r2SCAN with HSE06 band edges predicts that Cd3Au on amorphous Al2O3 (remark: a learned potential made the glass; doubtful) has a barrier height Φ_Bp of 4.50 eV.

DFT (r2SCAN) predicts that FeCo8 (I4/mmm, tetragonal) has a volume per atom of 11 Å³ per atom.

r2SCAN+rVV10 gives P-6m2 niobium nitride (10-10) deposited on R3c lithium niobate (11-20) a shortest interatomic distance across the interface of 2.02 Å and an interfacial dipole of 0.145 eV.

r2SCAN+rVV10 gives P-3m1 zirconium diselenide (0001) deposited on P-3m1 CaMg2Bi2(0001) a work of interfacial separation of 0.622 J/m2, a shortest interatomic distance across the interface of 2.65 Å and an interfacial dipole of 1.60 eV.

r2SCAN+rVV10 gives I4/mcm W5Si3(110) on Fd-3m Si(111) a shortest interatomic distance across the interface of 2.31 Å and an interfacial dipole of 0.0404 eV.

r2SCAN+rVV10 gives I-42d CaGeN2(001) deposited on Fm-3m potassium fluoride (100) a work of interfacial separation of 0.733 J/m2, a shortest interatomic distance across the interface of 2.27 Å and an interfacial dipole of 1.27 eV.

r2SCAN+rVV10 with HSE06 band edges predicts that Fm-3m gold(111) on top of F-43m TaRuSb(110) (remark: this method failed a lab check: a barrier's change between two metals on one substrate) has a barrier height Φ_Bn of 0.677 eV and a barrier height Φ_Bp of 0.570 eV.

r2SCAN+rVV10 gives the Hf-terminated strontium hafnate (010) (orthorhombic perovskite type)/tin(100) interface (remark: this method failed a lab check: a work of adhesion's change between two substrates) a work of separation (WoS) of 0.700 J/m2, a work of adhesion (lesser of the work of separation and twice the metal surface energy) of 0.700 J/m2 and a θ_c of 79.7 °.

r2SCAN+rVV10 with HSE06 band edges predicts that I-42d SiO2(001) on P63mc CdBr2(0001) [4H polytype] has a valence band lineup (SiO2 measured from CdBr2) of -1.14 eV and a conduction band lineup (SiO2 measured from CdBr2) of 2.80 eV.

r2SCAN+rVV10 gives La2SnTe (C2/c) a volume per atom of 35 Å³ per atom.

r2SCAN with HSE06 band edges predicts that HfGe on top of germanium(111) has a barrier height Φ_Bn of 0.103 eV and a barrier height Φ_Bp of 0.549 eV.

r2SCAN+rVV10 predicts that Pm-3m KMgH3(110) on F-43m GaAs(110) has a work of interfacial separation of 1.08 J/m2, a shortest interatomic distance across the interface of 1.69 Å and an interfacial dipole of -1.36 eV.

r2SCAN+rVV10 with HSE06 band edges predicts that R-3m PtCoO2(0001) on top of Pnma dicalcium stannide (100) (remark: this method failed a lab check: a barrier's change between two metals on one substrate) has a barrier height Φ_Bn of 0.00378 eV and a barrier height Φ_Bp of 0.376 eV.

r2SCAN+rVV10 predicts that P63/mmc tungsten diselenide (0001) deposited on Cmcm dysprosium chloride (001), coincidence cell 3 has a work of interfacial separation of 0.202 J/m2, a shortest interatomic distance across the interface of 3.56 Å and an interfacial dipole of 0.0107 eV.

r2SCAN+rVV10 gives Pmn21 AgCd2GaS4(100) on Fm-3m SrCl2(110) a work of interfacial separation of 0.381 J/m2, a shortest interatomic distance across the interface of 2.25 Å and an interfacial dipole of 1.19 eV.

r2SCAN+rVV10 predicts that I4/mmm TaNi2(001) deposited on C2/m scandium disilicate (010) has a shortest interatomic distance across the interface of 1.93 Å and an interfacial dipole of 1.95 eV.

DFT (r2SCAN) gives a-Si2Ta2O9 on 4H-SiC (remark: a learned potential made the glass) an insulator density of 4.57 g/cm3 and an optical permittivity of the dielectric of 2.94.

a dielectric-dependent hybrid with spin–orbit coupling predicts that the β-Al0.25In0.25Ga1.5O3/β-AlGa0.75In0.25O3 heterojunction, pseudomorphic on β-Al0.25In0.25Ga1.5O3(−201) has a conduction band lineup (β-AlGa0.75In0.25O3 measured from β-Al0.25In0.25Ga1.5O3) of 0.496 eV, a calculated band gap of β-Al0.25In0.25Ga1.5O3 of 4.95 eV and a calculated band gap of β-AlGa0.75In0.25O3 of 5.64 eV.

r2SCAN+rVV10 with HSE06 band edges gives the gallium(II) sulfide/molybdenum diselenide vdW heterojunction a conduction band lineup (GaS measured from MoSe2) of 0.298 eV.

r2SCAN+rVV10 predicts that P4/mmm manganese aluminum (001) deposited on Cmc21 strontium bismuth tantalate (100) has a shortest interatomic distance across the interface of 1.82 Å and an interfacial dipole of -0.872 eV.

r2SCAN+rVV10 gives Pt2Mo-type VNi2 (Immm, orthorhombic) a work of adhesion W_ad on MgO(001) (r2SCAN+rVV10) of 1.07 J/m2, a specific interfacial energy σ with the (001) face of MgO calculated using r2SCAN+rVV10 of 3.02 J/m2 and a ratio of work of adhesion to work of cohesion for the interface with MgO(001) (DFT, r2SCAN+rVV10) of 0.19.

r2SCAN+rVV10 gives the zirconia(001) (tetragonal zirconia structure)/copper(111) interface (remark: this method failed a lab check: a work of adhesion's change between two substrates) a work of separation (WoS) of 0.860 J/m2, a work of adhesion (lesser of the work of separation and twice the metal surface energy) of 0.858 J/m2 and a θ_c of 122 °. Measurements on Cu on ZrO2 find a work of adhesion of 0.65 J/m² (liquid metal).

r2SCAN+rVV10 gives Cc Ga2Se3(010) on Fd-3m Si(111), fit 4 a shortest interatomic distance across the interface of 2.24 Å.

r2SCAN+rVV10 with HSE06 band edges gives I41/a SrZnF4(001) on Pm-3m Sr3BiN(100) a valence band lineup (SrZnF4 measured from Sr3BiN) of -7.16 eV and a conduction band lineup (SrZnF4 measured from Sr3BiN) of -0.230 eV.